Simulation summary

Task: estimate the PBEsol result for a neutral gallium vacancy in tetragonal Ru₂GaP [P4/mmm, no. 123] (32-atom host supercell) (remark: doubtful: the average over energy may be far from the value at the Fermi level itself, and can even change the other way).
Answer: electronic density of states near the Fermi level (within about 0.4 eV) 0.371 states/eV per atom

Q: What does r²SCAN+rVV10 give for lead on the molybdenum site in tetragonal ordered W₀.₈Mo₀.₂ [I4/m, no. 87] (1 out of 5)?
A: The electronic density of states near the Fermi level (within about 0.4 eV) is 0.438 states/eV per atom.

Task: estimate the optB88-vdW result for a neutral gold interstitial in monoclinic ZrAuGe₂ [C2/m, no. 12] (32-atom host supercell).
Answer: electronic density of states near the Fermi level (within about 0.4 eV) 0.397 states/eV per atom

Task: estimate the HSE06 result for bismuth on the aluminum site in P-Ti₃AlC (1 out of 8).
Answer: electronic density of states near the Fermi level (within about 0.4 eV) 0.496 states/eV per atom

Task: estimate the r²SCAN result for aluminum on the cadmium site (3-fold site) in rhombohedral NaCd₄As₃ [R3̄m, no. 166] (1 out of 16).
Answer: electronic density of states near the Fermi level (within about 0.4 eV) 0.134 states/eV per atom

Q: What does HISS give for a neutral sulfur interstitial in trigonal Nb₆InS₈ [P3, no. 143] (30-atom host supercell) (remark: doubtful: the average over energy may be far from the value at the Fermi level itself, and can even change the other way)?
A: The electronic density of states near the Fermi level (within about 0.4 eV) is 0.089 states/eV per atom.

Task: estimate the SOGGA result for a neutral cadmium vacancy in tetragonal CdSnBi₂ [I4̄2d, no. 122] (32-atom host supercell) (remark: doubtful).
Answer: electronic density of states near the Fermi level (within about 0.4 eV) 0.367 states/eV per atom

Task: estimate the HSE06 result for cadmium on the indium site in monoclinic Pt₄In [C2/c, no. 15] (1 out of 6).
Answer: electronic density of states near the Fermi level (within about 0.4 eV) 0.471 states/eV per atom

Task: estimate the PBEsol result for a neutral vanadium antisite on the cobalt site in cubic V₂MoCo [Fm3̄m, no. 225] (32-atom host supercell).
Answer: electronic density of states near the Fermi level (within about 0.4 eV) 1.050 states/eV per atom, spin polarisation of the electronic states near the Fermi level 12.86 %, total spin magnetic moment of the cell 3.378 Bohr magnetons and maximum atom-resolved spin moment 0.624 Bohr magnetons

Task: estimate the LDA result for lacunar spinel V₄AlS₈ [F4̄3m, no. 216].
Answer: electronic density of states near the Fermi level (within about 0.4 eV) 0.666 states/eV per atom

Q: What does r²SCAN give for Ba2CuNi3P8 [P-4m2]?
A: The electronic density of states near the Fermi level (within about 0.4 eV) is 0.310 states/eV per atom and the ΔE_mix vs. I4/mmm BaNi₂P₄ and I4/mmm BaCu₂P₄ is -4.799 meV per atom.

Q: What does MS1 give for Re substituting for Hf (12-fold site) in Hf5Te4 [I4/m] (1 in 15)?
A: The electronic density of states near the Fermi level (within about 0.4 eV) is 0.536 states/eV per atom.

Q: What does vdW-DF-C09 give for a neutral Sb interstitial in La10In3Sb3 [P-62m] (32-atom cell)?
A: The electronic density of states near the Fermi level (within about 0.4 eV) is 1.162 states/eV per atom.

Q: What does r²SCAN give for Ni2PbPtO6 [R3]?
A: The electronic density of states near the Fermi level (within about 0.4 eV) is 0.182 states/eV per atom and the maximum atom-resolved spin moment is 1.607 Bohr magnetons.

Task: estimate the r²SCAN result for tetragonal Au₄Al [I4/m, no. 87].
Answer: electronic density of states near the Fermi level (within about 0.4 eV) 0.264 states/eV per atom

Q: What does HSEsol give for D019 WCo₃?
A: The electronic density of states near the Fermi level (within about 0.4 eV) is 0.337 states/eV per atom, the spin polarisation of the electronic states near the Fermi level is 6.90 % and the maximum atom-resolved spin moment is 1.122 Bohr magnetons.

Task: estimate the HSE06 result for Ni substituting for Fe in ScFeAl5 [P4/mmm] (1 in 4).
Answer: electronic density of states near the Fermi level (within about 0.4 eV) 0.259 states/eV per atom

Task: estimate the MS-B86bl result for Hf2Zr2Al3 [P6/mmm].
Answer: electronic density of states near the Fermi level (within about 0.4 eV) 0.564 states/eV per atom

Task: estimate the r²SCAN+SOC result for silicon on the gallium site in MAX-phase Mo₂GaC (1 out of 8).
Answer: electronic density of states near the Fermi level (within about 0.4 eV) 0.539 states/eV per atom

Q: What does r²SCAN give for a neutral Ge interstitial in SrAg2GaGe [I4mm] (25-atom cell)?
A: The electronic density of states near the Fermi level (within about 0.4 eV) is 0.318 states/eV per atom.

Task: estimate the LDA result for orthorhombic TaMoIr₂Co₄ [Amm2, no. 38].
Answer: electronic density of states near the Fermi level (within about 0.4 eV) 0.901 states/eV per atom and maximum atom-resolved spin moment 0.003 Bohr magnetons

Task: estimate the PBEsol result for cobalt on the palladium site (next to 7 Ge and 1 Pd) in rhombohedral Pd₃Ge₄ [R3̄m, no. 166] (1 out of 12).
Answer: electronic density of states near the Fermi level (within about 0.4 eV) 0.384 states/eV per atom

Q: What does r²SCAN give for arsenic on the silicon site in hexagonal LaPdSi [P6₃/mmc, no. 194] (1 out of 8)?
A: The electronic density of states near the Fermi level (within about 0.4 eV) is 0.677 states/eV per atom.

Task: estimate the r²SCAN result for Pb substituting for Ge in Ni2Ge [P63/mmc] (1 in 12).
Answer: electronic density of states near the Fermi level (within about 0.4 eV) 0.555 states/eV per atom

Q: What does PBEsol give for chlorine on the oxygen site in hexagonal Zr₅Pb₃O [P6₃/mcm, no. 193] (1 out of 4)?
A: The electronic density of states near the Fermi level (within about 0.4 eV) is 0.553 states/eV per atom.

Task: estimate the r²SCAN result for monoclinic ScIrO₄ [P2₁/c, no. 14].
Answer: electronic density of states near the Fermi level (within about 0.4 eV) 0.564 states/eV per atom

Q: What does r²SCAN give for hafnium on the zirconium site in cubic ZrRuNiIn [F4̄3m, no. 216] (1 out of 8)?
A: The electronic density of states near the Fermi level (within about 0.4 eV) is 0.641 states/eV per atom.

Task: estimate the HSE06 result for Ta4Mo3Ir [Pmmm].
Answer: electronic density of states near the Fermi level (within about 0.4 eV) 0.421 states/eV per atom, GH 107.1 GPa, polycrystalline Young's modulus (Hill) 282.7 GPa, Poisson's ratio (Voigt–Reuss–Hill average) 0.320, vL (polycrystal) 5.147 km s⁻¹ and S-wave velocity of the polycrystalline material 2.649 km s⁻¹

Task: estimate the HSE06 result for monoclinic Ba₂ScP₂ [C2/c, no. 15].
Answer: electronic density of states near the Fermi level (within about 0.4 eV) 0.531 states/eV per atom

Q: What does r²SCAN+SOC give for a neutral silver antisite on the aluminum site (site 2 of 3) in tetragonal Ba₂Ag₃Al₄Sn [P4̄m2, no. 115] (30-atom host supercell)?
A: The electronic density of states near the Fermi level (within about 0.4 eV) is 0.502 states/eV per atom.

Task: estimate the PBEsol result for a neutral strontium vacancy (next to 12 Pt and 4 Sr) in monoclinic Sr₃YPt₈ [Cm, no. 8] (36-atom host supercell).
Answer: electronic density of states near the Fermi level (within about 0.4 eV) 0.596 states/eV per atom

Q: What does r²SCAN give for a neutral ruthenium interstitial in trigonal Sc₃RuGa₂Al₃ [P31m, no. 157] (27-atom host supercell)?
A: The electronic density of states near the Fermi level (within about 0.4 eV) is 0.447 states/eV per atom.